First-principles data

PBEsol run on hexagonal LaH3O3 (P63/m) finished: volume per atom = 9.8 Å³/atom